Simulation summary

B$_2$Fe$_5$ [Cmmm, no. 65] by PBEsol → enthalpy of formation -0.2 eV atom⁻¹
HfZrTi2Se8, sheet, +1% uniaxial strain in its plane, at right angles to a shortest lattice vector by r2SCAN → calculated minimum direct band gap 0.263 eV
Pb2AlTaO6 [P4/mmm], on the lattice of Pb2FeTaO6 by HSE06 → calculated minimum direct band gap 2.845 eV, optical transition energy (median) 7.184 eV
Cu$_2$O$_2$Sr [I4$_1$/amd, no. 141], ε$_{biax}$ = +2% in the (001) plane by PBEsol → electron effective mass m* 0.38 m_e
Ag$_{12}$Mn$_3$Sc [P4/mmm, no. 123] by PBEsol (remark: not the ground state) → theoretical density 9.344 g cm⁻³, nearest-neighbor distance averaged over all atoms 2.845 angstrom, a-axis length 4.061 angstrom, unit-cell parameter c 16.21 angstrom, average of the 12 shortest interatomic distances from the Ag site 2.870 angstrom
GaRh$_3$ [Fm$\bar{3}$m, no. 225] by LAK → enthalpy of formation -0.3 eV atom⁻¹
CO2 [Cmce] by r2SCAN+rVV10 → calculated minimum direct band gap 7.773 eV
HfMgPd$_2$ [Fm$\bar{3}$m, no. 225] by LDA → enthalpy of formation -0.7 eV atom⁻¹
H$_6$MgMn [P312, no. 149] by HSE06 (remark: not the ground state; doubtful: it includes the strain energy of another functional's geometry) → enthalpy of formation 0.2 eV atom⁻¹
STeTl [P2$_1$/c, no. 14] by revTPSS → density of states within about 0.4 eV of the Fermi energy 0.272 states/eV per atom
GeIrMnZr [F$\bar{4}$3m, no. 216] by LDA → arithmetic mean of the Voigt and Reuss shear moduli 78.04 GPa, E$_{VRH}$ 210.4 GPa, elastic stiffness c11 357.3 GPa, elastic stiffness c12 167.6 GPa, elastic stiffness c44 68.47 GPa
C$_2$GeSi [R3m, no. 160], pressurized to 1.5 GPa by r2SCAN+rVV10 → (V − V$_0$)/V$_0$ -2.076 %
La$_3$MgS [Pmmm, no. 47] by HSE06 → Debye temperature Θ$_D$ from the average sound velocity 182.7 K
Br$_3$IMgRb$_2$ [Immm, no. 71], pressurized to 4.5 GPa by M05-2X → calculated band-gap energy 7.4 eV
Hf$_2$S$_2$SeTe [Cm, no. 8], pressurized to 2 GPa by r2SCAN+D3(BJ) → longest Te bond length in the first coordination shell 2.857 angstrom, (V − V$_0$)/V$_0$ -5.696 %
CaHfS$_3$ [R$\bar{3}$, no. 148] by LDA (remark: doubtful: it includes the strain energy of another functional's geometry) → enthalpy of formation -1.9 eV atom⁻¹